First-principles data

compound & case & method & remark & surface formation energy (mean of both faces, relative to the crystal and free NH3 and H2O at 0 K) [J/m2] & energy with respect to the bulk monoclinic (P21/c) phase and isolated NH3 and H2O molecules at 0 K [meV per cation] & relative energy of the parent bulk polymorph, referenced to bulk monoclinic P21/c [meV per cation] & ΔE per 3 O → 2 N substitution (vs. bare film, NH3 in, H2O out, negative if favorable) [eV] & magnitude of the vacuum potential step across the slab [eV] & ionization energy shift with respect to the bare film (referenced to the bulk band edge, average of both faces) [eV] \\
\hline
a free-standing (110) film of 8 cation layers cut from monoclinic (P21/c) Hf0.5Zr0.5O2 & Hf and Zr in alternate planes, with 1 × (3 O replaced by 2 N) on each face per 38 Å² cell & HSE06 on r2SCAN+rVV10 geometries & not checked against measurements & 3.3 & 989.9 & 0.1 & 4.487 & 0.33 & -0.20 \\